Relaxed structures from a DFT study of interstitial H near the interface of amorphous La2O3 on amorphous HfO2

They can include metastable forms and reference structures, such as a clean host or a free molecule. Learned potentials proposed many of the starting structures, and made any amorphous part.

A periodic cell (HHf40La36O134, charge +1), relaxed in r2SCAN:
211
Lattice="11 0 0 0 11 0 0 0 24.8596" pbc="T T T"
La 1.952 9.139 0.089
La 1.213 4.677 0.331
O 4.426 6.159 0.296
Hf 9.63 7.088 0.343
O 8.277 2.163 0.364
O 0.566 7.314 0.852
O 0.686 10.79 0.904
La 7.605 10.57 0.951
La 4.339 1.947 1.095
O 0.281 3.007 1.519
La 7.539 4.321 1.495
O 8.886 8.505 1.477
O 5.895 8.575 1.59
O 9.447 5.629 1.762
O 2.849 8.514 2.071
O 5.95 0.611 2.285
O 3.625 3.789 2.362
La 3.985 6.024 2.839
La 0.631 0.779 2.982
O 6.31 5.715 3.042
O 3.148 0.776 3.242
La 4.504 9.762 3.22
La 0.661 7.952 3.262
O 9.355 0.135 3.421
La 7.647 7.697 3.411
O 8.031 3.414 3.575
La 10.515 4.261 3.689
O 1.473 5.877 3.785
La 7.424 1.175 4.128
La 3.325 2.779 4.524
O 9.67 7.821 4.506
O 6.591 9.451 4.527
O 0.948 9.988 4.498
O 0.847 2.555 4.587
O 3.921 8.063 4.91
O 4.185 4.894 5.044
La 6.508 4.505 5.293
O 5.63 2.134 5.434
La 9.779 10.059 5.712
O 7.238 6.674 5.811
O 9.909 4.384 5.875
H 5.184 0.486 6.188
La 2.52 6.412 6.248
La 2.493 10.618 6.176
O 8.523 1.011 6.311
La 5.637 8.239 6.504
O 0.618 7.683 6.602
La 9.544 6.568 6.662
O 2.649 1.975 6.774
O 5.086 10.757 6.847
La 0.306 2.682 6.961
O 0.453 10.959 7.219
O 1.585 4.58 7.642
La 6.843 1.509 7.734
O 6.355 3.828 7.709
O 9.059 8.812 7.693
O 3.119 8.997 7.737
O 4.212 5.975 7.812
La 3.845 3.561 8.131
La 0.662 8.936 8.545
O 9.569 5.852 8.966
O 5.852 8.132 9.031
La 4.407 10.114 9.363
O 4.498 1.516 9.456
O 0.252 2.562 9.521
La 7.586 4.756 9.486
O 7.041 10.911 9.595
O 8.055 2.569 9.71
La 7.989 8.847 9.733
La 0.667 5.104 9.91
La 4.052 6.677 9.948
O 1.786 7.218 9.953
O 2.111 10.456 10.032
La 9.703 0.888 10.244
O 2.913 4.127 10.304
O 10.242 9.576 10.4
La 2.118 1.589 10.671
O 5.9 4.129 11.156
La 6.202 1.784 11.284
O 4 8.655 11.538
O 8.07 5.735 11.803
La 1.397 8.903 11.776
O 8.431 1.168 12.167
O 0.132 1.335 12.242
O 3.853 1.656 12.337
O 4.503 5.938 12.322
O 10.908 7.096 12.318
O 0.976 4.625 12.417
O 7.709 9.507 12.359
La 3.249 3.971 12.743
Hf 6.463 5.139 12.848
La 9.733 3.197 12.997
La 8.784 7.632 13.074
Hf 4.328 7.737 13.297
O 2.078 10.699 13.263
O 7.29 3.289 13.359
O 2.322 7.471 13.538
O 6.07 0.764 13.606
O 6.331 7.193 13.633
Hf 8.08 10.936 13.655
Hf 0.819 6.168 13.812
Hf 3.917 0.391 13.979
O 9.925 9.887 14.133
Hf 0.478 0.554 14.182
O 4.475 9.46 14.418
O 5.283 4.37 14.463
O 9.649 1.538 14.586
O 1.363 2.283 14.639
O 10.634 4.555 14.717
O 7.954 5.822 14.835
O 2.443 5.024 14.865
Hf 6.34 2.446 14.961
O 10.38 7.243 14.996
O 4.237 2.004 15.058
O 4.532 7.062 15.442
O 7.702 8.973 15.427
O 7.548 0.771 15.678
Hf 6.625 7.131 15.732
O 2.761 10.884 15.907
Hf 1.188 3.715 15.988
O 8.117 3.333 16.084
Hf 4.184 4.899 16.109
Hf 9.768 8.912 16.069
O 0.029 0.002 16.214
Hf 9.427 5.409 16.167
Hf 4.001 9.106 16.399
O 5.168 0.03 16.496
Hf 9.324 1.441 16.725
O 5.497 3.024 16.863
O 2.97 3.439 16.872
O 0.443 5.669 16.869
O 8.738 7.182 17.035
Hf 6.872 10.257 17.055
Hf 3.808 1.529 17.167
O 10.717 2.926 17.157
O 5.979 5.579 17.195
O 2.274 8.374 17.156
O 5.805 8.45 17.212
O 8.872 10.411 17.433
O 3.378 6.048 17.612
Hf 1.494 10.335 17.563
O 10.901 8.9 17.749
Hf 7.134 3.67 17.878
O 1.889 1.379 18.034
O 8.797 4.877 18.069
O 7.893 1.802 18.21
Hf 1.456 6.624 18.286
O 3.528 10.297 18.271
O 10.131 1.046 19.04
O 1.447 4.503 18.988
Hf 4.861 6.254 18.958
O 6.287 10.313 19
O 4.649 1.683 19.139
Hf 0.605 2.625 19.158
Hf 8.917 6.514 19.206
O 8.499 8.498 19.227
Hf 9.88 10.001 19.325
O 6.87 6.505 19.642
O 0.953 10.316 19.575
O 10.885 6.938 19.652
O 4.481 4.555 19.822
O 7.063 3.428 19.88
Hf 4.503 10.784 19.951
O 2.737 6.641 20.071
O 4.803 7.944 20.078
Hf 6.709 8.614 20.161
O 9.969 3.267 20.315
Hf 8.455 1.847 20.353
O 1.741 2.598 20.832
Hf 5.278 2.839 20.788
Hf 2.449 4.676 20.81
O 8.534 10.757 20.792
O 10.364 9.091 21.248
O 3.18 9.645 21.167
O 9.082 5.848 21.287
O 5.771 9.948 21.421
O 0.663 5.194 21.505
Hf 1.246 9.929 21.481
O 6.727 1.669 21.635
O 4.143 1.052 21.66
Hf 3.635 7.64 21.844
O 7.592 7.937 21.814
Hf 10.839 7.009 21.948
O 3.741 3.5 22.014
Hf 10.122 4.026 22.275
O 6.125 4.23 22.313
O 9.101 2.18 22.42
O 1.56 8.104 22.435
Hf 7.367 5.93 22.497
Hf 8.591 9.559 22.55
O 3.006 5.84 22.578
O 1.093 0.428 22.688
O 5.397 6.683 22.689
Hf 2.492 2.007 22.803
Hf 5.007 10.698 23.135
O 0.657 3.115 23.362
O 8.399 4.381 23.421
O 9.735 8.085 23.391
Hf 7.263 2.554 23.493
Hf 4.513 4.768 23.612
O 10.609 5.724 23.663
O 4.118 8.809 23.66
O 6.709 9.428 23.854
O 9.072 10.725 23.995
O 3.362 0.571 24.131
O 6.057 0.979 24.212
O 3.076 3.382 24.36
O 7.438 6.62 24.451
La 10.481 1.423 24.558
Hf 5.698 7.744 24.655
O 5.84 3.611 24.778

A periodic cell (HHf40La36O134, charge +1), relaxed in r2SCAN:
211
Lattice="11 0 0 0 11 0 0 0 24.8596" pbc="T T T"
La 1.988 9.144 0.086
La 1.188 4.683 0.303
O 4.433 6.154 0.3
Hf 9.651 7.089 0.317
O 8.276 2.175 0.37
O 0.589 7.326 0.808
La 7.636 10.543 0.943
O 0.71 10.794 0.861
La 4.363 1.923 1.081
O 0.311 2.987 1.51
La 7.586 4.349 1.459
O 8.898 8.48 1.478
O 5.924 8.571 1.588
O 9.533 5.598 1.708
O 2.875 8.506 2.081
O 5.989 0.585 2.286
O 3.734 3.734 2.389
La 3.994 5.949 2.818
La 0.694 0.765 2.938
O 6.347 5.713 3.063
O 3.196 0.744 3.159
La 0.683 7.897 3.22
La 4.547 9.758 3.221
O 9.374 0.134 3.285
La 7.658 7.692 3.408
O 8.138 3.49 3.561
La 10.601 4.231 3.693
O 1.541 5.838 3.727
La 7.535 1.26 4.006
O 0.909 9.933 4.406
O 9.683 7.753 4.472
O 0.978 2.517 4.557
La 3.457 2.674 4.554
O 6.603 9.401 4.596
O 4.228 4.902 5.028
O 3.842 8.21 5.044
La 6.547 4.526 5.284
O 5.783 2.267 5.351
La 9.773 10.01 5.669
O 10.077 4.353 5.906
O 7.265 6.664 5.865
La 2.442 10.209 6.125
O 8.57 0.982 6.182
La 2.582 6.306 6.295
O 0.696 7.691 6.513
La 9.6 6.536 6.616
La 5.676 8.223 6.552
O 2.902 1.728 6.742
H 4.35 0.582 6.937
La 0.501 2.521 6.909
O 4.891 10.753 7.014
O 0.467 10.794 7.157
La 6.769 1.34 7.481
O 1.76 4.436 7.588
O 9.048 8.809 7.661
O 4.349 5.846 7.858
O 3.082 8.722 7.874
O 6.571 3.562 7.955
La 3.913 3.471 8.265
La 0.584 8.781 8.589
O 9.694 6.052 8.94
O 5.878 8.271 9.02
O 0.523 2.358 9.327
La 4.266 10.008 9.42
O 7.487 0.288 9.535
O 4.493 1.395 9.559
La 7.773 4.851 9.589
La 8.025 8.948 9.735
La 0.578 4.906 9.94
La 3.968 6.635 9.95
O 1.706 7.078 10.006
O 2.017 10.348 10.036
La 9.757 0.977 10.242
O 2.913 4.072 10.351
O 10.208 9.585 10.43
O 9.2 3.423 10.568
La 2.139 1.471 10.766
O 5.933 4.12 11.118
La 6.159 1.81 11.326
O 3.918 8.614 11.548
O 7.799 6.066 11.677
La 1.309 8.869 11.81
O 8.382 1.209 12.161
O 0.116 1.342 12.238
O 4.445 5.925 12.322
O 7.648 9.583 12.331
O 3.894 1.676 12.376
O 0.953 4.641 12.421
O 10.81 7.088 12.359
La 3.182 3.954 12.791
Hf 6.39 5.196 12.819
La 9.653 3.242 12.917
La 8.698 7.712 13.093
O 2.072 10.752 13.214
O 7.22 3.35 13.346
Hf 4.254 7.728 13.319
O 6.053 0.799 13.617
O 2.249 7.489 13.578
O 6.246 7.23 13.673
Hf 8.065 10.995 13.657
Hf 0.752 6.17 13.83
Hf 3.902 0.397 14.015
O 9.904 9.884 14.12
Hf 0.454 0.581 14.177
O 4.432 9.458 14.412
O 5.232 4.413 14.469
O 9.608 1.508 14.572
O 1.345 2.3 14.641
O 10.608 4.572 14.732
O 7.916 5.848 14.789
O 2.4 5.041 14.885
Hf 6.308 2.498 14.959
O 10.332 7.25 15.024
O 4.204 2.034 15.071
O 7.665 8.996 15.421
O 4.468 7.078 15.472
O 7.503 0.807 15.684
Hf 6.581 7.141 15.742
O 2.715 10.886 15.891
Hf 1.142 3.729 15.996
O 8.08 3.364 16.066
Hf 4.141 4.908 16.123
Hf 9.378 5.431 16.143
Hf 9.73 8.926 16.066
O 10.996 0.014 16.212
Hf 3.965 9.1 16.4
O 5.122 0.034 16.463
Hf 9.3 1.443 16.699
O 5.467 3.046 16.871
O 2.928 3.446 16.883
O 0.394 5.677 16.893
O 8.666 7.191 17.025
Hf 6.837 10.278 17.036
Hf 3.78 1.543 17.171
O 10.691 2.914 17.165
O 5.948 5.594 17.194
O 2.239 8.377 17.168
O 5.773 8.466 17.211
O 8.837 10.431 17.43
O 3.347 6.052 17.631
Hf 1.464 10.34 17.557
O 10.863 8.912 17.742
Hf 7.117 3.678 17.88
O 1.865 1.378 18.039
O 8.774 4.886 18.057
O 7.89 1.823 18.205
Hf 1.428 6.623 18.292
O 3.504 10.306 18.26
O 1.428 4.507 18.993
Hf 4.841 6.258 18.962
O 6.261 10.325 18.984
O 10.117 1.044 19.075
O 4.63 1.689 19.134
Hf 0.586 2.627 19.161
Hf 8.893 6.517 19.197
O 8.483 8.501 19.218
Hf 9.862 10.003 19.324
O 6.853 6.507 19.635
O 0.941 10.304 19.568
O 10.863 6.95 19.657
O 4.466 4.558 19.825
O 7.047 3.431 19.881
Hf 4.481 10.788 19.942
O 2.72 6.644 20.085
O 4.788 7.948 20.078
Hf 6.693 8.624 20.146
Hf 8.441 1.848 20.346
O 9.949 3.278 20.308
O 1.73 2.601 20.832
Hf 5.265 2.839 20.787
Hf 2.437 4.676 20.812
O 8.498 10.75 20.783
O 10.349 9.104 21.244
O 3.169 9.648 21.168
O 9.065 5.847 21.278
O 5.76 9.955 21.407
O 0.65 5.197 21.497
Hf 1.234 9.934 21.477
O 6.713 1.67 21.635
O 4.133 1.056 21.652
Hf 3.62 7.638 21.842
O 7.572 7.936 21.799
Hf 10.827 7.014 21.928
O 3.733 3.502 22.017
Hf 10.109 4.028 22.264
O 6.119 4.229 22.308
O 9.093 2.18 22.414
O 1.546 8.108 22.432
Hf 7.358 5.931 22.491
Hf 8.572 9.558 22.535
O 2.994 5.839 22.589
O 1.085 0.439 22.677
O 5.389 6.679 22.691
Hf 2.487 2.007 22.801
Hf 5.009 10.7 23.124
O 0.647 3.121 23.354
O 8.393 4.382 23.42
O 9.711 8.075 23.368
Hf 7.258 2.554 23.489
Hf 4.509 4.763 23.613
O 10.6 5.725 23.645
O 4.125 8.809 23.654
O 6.711 9.42 23.843
O 9.075 10.723 23.978
O 3.364 0.562 24.115
O 6.064 0.972 24.208
O 3.074 3.38 24.367
O 7.438 6.614 24.453
La 10.479 1.422 24.55
Hf 5.701 7.741 24.651
O 5.852 3.616 24.774

A periodic cell (HHf40La36O134, charge -1), relaxed in r2SCAN:
211
Lattice="11 0 0 0 11 0 0 0 24.8596" pbc="T T T"
La 1.965 9.232 0.04
O 8.252 2.171 0.333
O 4.411 6.181 0.269
Hf 9.615 7.135 0.275
La 1.171 4.779 0.454
O 0.532 7.461 0.743
La 7.591 10.578 0.905
O 0.678 10.843 0.887
La 4.374 1.942 1.1
La 7.535 4.354 1.406
O 8.869 8.549 1.416
O 0.247 3.009 1.504
O 9.474 5.64 1.647
O 5.892 8.588 1.553
O 2.876 8.566 2.006
O 5.994 0.599 2.264
O 3.927 3.757 2.395
La 3.987 6.033 2.783
O 6.35 5.742 2.945
La 0.729 0.756 2.999
O 1.455 5.699 3.001
O 3.224 0.829 3.149
La 0.712 7.923 3.154
La 4.531 9.773 3.215
La 7.694 7.699 3.344
O 9.459 0.162 3.473
O 8.055 3.43 3.474
La 10.491 4.228 3.607
La 7.482 1.168 4.098
O 9.755 7.73 4.385
O 6.725 9.511 4.448
O 1.091 9.919 4.412
O 0.925 2.605 4.49
La 3.402 2.793 4.529
O 3.992 8.194 4.947
O 4.13 5.023 4.979
La 6.51 4.544 5.103
O 5.723 2.301 5.352
O 7.302 6.639 5.622
La 9.812 9.988 5.67
O 9.913 4.328 5.823
La 2.647 10.444 6.194
O 8.456 0.875 6.273
La 2.717 6.54 6.453
La 5.962 8.382 6.512
La 9.542 6.511 6.607
O 0.609 7.6 6.557
O 2.702 1.864 6.665
La 0.371 2.596 6.855
O 5.068 10.5 7.071
O 0.516 10.767 7.12
O 8.583 8.739 7.412
La 6.588 1.266 7.546
H 6.371 3.837 7.601
O 1.607 4.499 7.588
O 3.023 8.674 7.753
O 4.226 5.707 7.958
La 3.67 3.443 8.221
La 0.677 8.829 8.559
O 9.588 6.101 8.931
O 5.842 7.985 9.054
O 0.474 2.276 9.234
O 7.689 2.345 9.388
La 4.453 9.956 9.352
O 4.39 1.425 9.465
O 6.843 10.749 9.605
La 7.851 4.661 9.663
La 7.989 8.775 9.698
La 0.564 4.967 9.974
La 4.069 6.568 10.03
O 1.767 7.113 10.041
O 2.128 10.265 10.001
La 9.595 1.108 10.115
O 10.151 9.705 10.198
O 2.822 3.977 10.388
La 2.087 1.396 10.673
O 9.635 3.74 10.766
O 5.886 4.13 11.118
La 6.117 1.732 11.18
O 3.97 8.575 11.587
O 7.791 6.034 11.697
La 1.383 8.839 11.766
O 8.362 1.216 12.104
O 0.118 1.315 12.231
O 3.832 1.598 12.339
O 4.41 5.886 12.397
O 10.836 7.122 12.372
O 7.681 9.542 12.379
O 1.011 4.697 12.486
La 3.161 3.876 12.792
Hf 6.378 5.156 12.811
La 9.723 3.259 12.96
La 8.699 7.68 13.107
O 2.068 10.685 13.249
O 7.245 3.35 13.352
Hf 4.269 7.71 13.35
Hf 8.06 0.014 13.612
O 6.05 0.785 13.607
O 2.261 7.533 13.625
O 6.256 7.201 13.699
Hf 0.786 6.2 13.852
Hf 3.909 0.374 13.983
Hf 0.44 0.554 14.12
O 9.909 9.883 14.123
O 4.46 9.447 14.439
O 5.248 4.388 14.491
O 9.592 1.477 14.565
O 1.314 2.295 14.636
O 10.635 4.599 14.76
O 7.935 5.849 14.84
Hf 6.309 2.483 14.928
O 2.416 5.045 14.909
O 4.193 2.014 15.042
O 10.337 7.261 15.049
O 4.482 7.069 15.506
O 7.673 8.975 15.456
O 7.497 0.797 15.68
Hf 6.593 7.131 15.76
O 2.735 10.882 15.907
Hf 1.151 3.721 15.993
O 8.1 3.346 16.063
Hf 4.146 4.904 16.121
Hf 9.742 8.949 16.057
O 0.001 0.01 16.204
Hf 9.403 5.442 16.17
Hf 3.979 9.104 16.415
O 5.134 0.03 16.483
Hf 9.301 1.448 16.667
O 5.474 3.02 16.857
O 2.94 3.439 16.881
O 0.41 5.685 16.91
Hf 6.851 10.277 17.034
O 8.691 7.192 17.06
Hf 3.781 1.536 17.152
O 10.691 2.919 17.165
O 5.953 5.578 17.213
O 2.245 8.379 17.175
O 5.782 8.459 17.242
O 8.848 10.45 17.433
Hf 1.465 10.349 17.546
O 3.348 6.048 17.639
O 10.869 8.921 17.744
Hf 7.12 3.666 17.857
O 1.862 1.385 18.033
O 8.771 4.884 18.069
O 7.905 1.822 18.201
Hf 1.435 6.648 18.293
O 3.503 10.309 18.267
O 1.429 4.511 18.996
Hf 4.843 6.259 18.959
O 6.261 10.35 18.981
O 10.124 1.058 19.11
O 4.619 1.706 19.125
Hf 0.582 2.638 19.163
Hf 8.89 6.533 19.19
O 8.476 8.521 19.219
Hf 9.863 10.019 19.319
O 6.849 6.517 19.645
O 0.944 10.319 19.558
O 10.857 6.967 19.655
O 4.445 4.57 19.833
O 7.03 3.436 19.861
Hf 4.478 10.811 19.936
O 2.703 6.661 20.082
O 4.774 7.96 20.058
Hf 6.678 8.64 20.127
Hf 8.444 1.87 20.335
O 9.949 3.304 20.31
O 1.718 2.611 20.84
Hf 5.25 2.853 20.781
Hf 2.424 4.689 20.813
O 8.485 10.772 20.769
O 10.344 9.134 21.232
O 3.162 9.671 21.159
O 9.058 5.872 21.275
O 5.748 9.969 21.395
O 0.636 5.213 21.488
Hf 1.227 9.96 21.468
O 4.123 1.076 21.643
O 6.703 1.681 21.617
Hf 3.609 7.656 21.825
O 7.546 7.962 21.783
Hf 10.819 7.031 21.921
O 3.714 3.51 22.025
Hf 10.114 4.049 22.281
O 6.099 4.252 22.275
O 9.082 2.202 22.402
O 1.534 8.135 22.418
Hf 7.337 5.952 22.46
Hf 8.547 9.59 22.515
O 2.981 5.86 22.565
O 1.078 0.444 22.693
O 5.367 6.704 22.66
Hf 2.451 2.049 22.829
Hf 4.983 10.727 23.103
O 9.669 8.087 23.319
O 0.638 3.132 23.356
O 8.374 4.405 23.405
Hf 7.246 2.57 23.457
Hf 4.478 4.777 23.606
O 10.601 5.756 23.646
O 4.109 8.836 23.63
O 6.694 9.451 23.82
O 9.076 10.738 23.957
O 3.344 0.588 24.11
O 6.046 0.99 24.183
O 3.046 3.428 24.394
O 7.409 6.643 24.414
La 10.465 1.459 24.571
Hf 5.677 7.765 24.624
O 5.835 3.626 24.721

A periodic cell (HHf40La36O134, charge -1), relaxed in r2SCAN:
211
Lattice="11 0 0 0 11 0 0 0 24.8596" pbc="T T T"
O 4.191 6.028 0.287
Hf 9.565 7.066 0.321
O 8.163 2.166 0.367
La 1.19 4.801 0.446
O 0.206 10.803 0.792
O 0.47 7.395 0.858
La 7.655 10.57 0.88
La 4.449 1.817 1.123
O 8.662 8.466 1.377
O 0.289 2.885 1.462
La 7.431 4.242 1.56
O 9.409 5.544 1.639
O 5.482 8.045 1.816
O 2.385 9.325 2.004
O 5.98 0.301 2.24
O 4.641 3.509 2.594
O 1.515 5.354 2.695
La 4.17 5.822 2.801
La 0.906 0.522 2.92
O 3.332 0.835 3.164
O 6.52 5.666 3.198
La 0.994 7.767 3.288
La 4.378 9.619 3.251
La 7.786 7.632 3.445
La 10.572 3.975 3.517
O 9.59 0.095 3.586
O 8.132 3.265 3.555
La 7.51 1.006 4.103
O 3.131 7.414 4.106
O 9.891 7.743 4.449
O 1.051 2.42 4.524
La 3.549 2.701 4.572
O 6.805 9.403 4.566
O 1.251 9.971 4.642
O 4.268 4.866 5.21
La 6.642 4.43 5.297
O 5.81 2.13 5.408
H 4.287 9.016 5.507
La 10.002 10.03 5.688
O 10.156 4.348 5.791
O 7.435 6.576 5.819
O 8.526 0.841 6.258
La 2.907 6.631 6.424
La 2.761 10.622 6.378
La 9.719 6.488 6.595
O 0.76 7.612 6.643
La 6.302 8.464 6.71
O 2.879 1.99 6.854
La 0.556 2.723 6.879
O 0.602 10.892 7.319
O 5.272 10.519 7.363
La 6.707 1.303 7.547
O 8.674 8.759 7.529
O 1.788 4.667 7.64
O 6.557 3.659 7.887
O 3.123 8.781 7.915
O 4.501 5.914 8.014
La 4.019 3.616 8.213
La 0.811 8.866 8.585
O 9.665 6.004 8.966
O 0.42 2.556 9.342
O 6.022 8.132 9.303
La 7.673 4.909 9.549
La 4.5 10.036 9.498
O 7.471 0.203 9.646
O 4.596 1.48 9.567
La 8.143 8.932 9.808
La 0.716 5.055 9.864
La 4.109 6.673 10.087
O 1.823 7.16 10.074
O 2.194 10.406 10.056
La 9.759 1.013 10.179
O 2.933 4.077 10.362
O 10.325 9.651 10.377
O 8.648 3.136 10.515
La 2.212 1.58 10.559
O 5.85 4.245 11.127
La 6.281 1.893 11.292
O 3.968 8.651 11.659
La 1.38 8.926 11.815
O 7.993 5.819 11.869
O 8.442 1.121 12.209
O 0.149 1.438 12.19
O 3.828 1.658 12.346
O 0.959 4.705 12.403
O 4.405 5.939 12.436
O 10.842 7.172 12.365
O 7.632 9.493 12.361
La 9.572 3.281 12.834
La 3.157 3.925 12.792
Hf 6.37 5.179 12.869
La 8.711 7.644 13.13
O 7.182 3.308 13.335
O 2.026 10.709 13.312
Hf 4.256 7.743 13.407
O 6.032 0.792 13.589
O 2.248 7.54 13.64
O 6.268 7.207 13.699
Hf 8.017 10.927 13.657
Hf 0.766 6.2 13.814
Hf 3.87 0.402 13.975
Hf 0.398 0.657 14.102
O 9.874 9.923 14.121
O 5.246 4.39 14.505
O 4.467 9.494 14.478
O 9.625 1.628 14.578
O 1.409 2.303 14.616
O 10.593 4.587 14.692
O 2.412 5.06 14.878
O 7.909 5.841 14.877
Hf 6.295 2.453 14.965
O 10.32 7.267 15.027
O 4.211 2.003 15.067
O 7.666 8.997 15.446
O 4.499 7.099 15.524
O 7.515 0.781 15.668
Hf 6.602 7.155 15.788
Hf 1.146 3.735 15.946
O 2.775 10.904 15.946
Hf 9.743 8.965 16.045
O 8.059 3.343 16.07
Hf 4.146 4.92 16.139
O 0.005 0.035 16.171
Hf 9.413 5.436 16.167
Hf 3.99 9.147 16.459
O 5.161 0.078 16.567
Hf 9.289 1.493 16.685
O 5.437 3.062 16.868
O 2.919 3.468 16.869
O 0.424 5.701 16.851
O 10.666 2.99 17.123
O 8.688 7.214 17.057
Hf 6.85 10.294 17.103
Hf 3.771 1.56 17.181
O 5.944 5.606 17.248
O 2.257 8.407 17.184
O 5.796 8.489 17.265
O 8.854 10.443 17.414
Hf 1.465 10.378 17.528
O 3.349 6.069 17.636
O 10.874 8.938 17.723
Hf 7.086 3.701 17.861
O 1.842 1.418 18
O 8.748 4.907 18.059
O 7.83 1.814 18.181
Hf 1.424 6.636 18.285
O 3.491 10.334 18.323
O 10.101 1.103 18.964
O 1.408 4.534 18.974
Hf 4.805 6.28 19.006
O 4.606 1.715 19.143
Hf 0.565 2.664 19.133
O 6.267 10.336 19.058
Hf 8.863 6.553 19.195
O 8.45 8.542 19.274
Hf 9.853 10.059 19.258
O 0.919 10.387 19.535
O 10.833 6.95 19.611
O 6.825 6.545 19.727
O 7.008 3.476 19.849
O 4.415 4.572 19.844
Hf 4.487 10.831 19.996
O 2.706 6.647 20.06
O 4.763 7.97 20.129
Hf 6.66 8.644 20.231
Hf 8.413 1.907 20.313
O 9.926 3.326 20.271
O 8.556 10.824 20.72
O 1.688 2.603 20.802
Hf 5.226 2.858 20.797
Hf 2.396 4.673 20.812
O 10.366 9.102 21.161
O 3.183 9.682 21.209
O 9.013 5.935 21.284
Hf 1.248 9.956 21.412
O 0.602 5.227 21.461
O 5.749 9.982 21.5
O 6.7 1.69 21.557
O 4.091 1.076 21.677
Hf 10.797 7.021 21.924
Hf 3.568 7.618 21.887
O 7.537 8.048 21.942
O 3.659 3.483 22.03
Hf 10.079 4.063 22.254
O 6.058 4.229 22.267
O 1.51 8.106 22.329
O 9.05 2.244 22.358
Hf 8.739 9.592 22.407
Hf 7.285 5.941 22.504
O 2.927 5.812 22.558
O 1.005 0.396 22.672
O 5.314 6.66 22.725
Hf 2.416 2.009 22.843
Hf 4.868 10.615 23.205
O 0.624 3.141 23.292
Hf 7.198 2.543 23.448
O 8.337 4.399 23.377
O 9.857 8.238 23.428
Hf 4.426 4.692 23.619
O 10.519 5.787 23.615
O 3.914 8.703 23.687
O 8.774 10.913 23.758
O 3.215 0.515 24.133
O 5.942 1.011 24.125
O 6.322 9.429 24.185
O 3.045 3.327 24.436
O 7.331 6.624 24.439
La 10.365 1.545 24.544
O 5.833 3.62 24.704
Hf 5.52 7.652 24.733
La 1.619 9.294 24.8
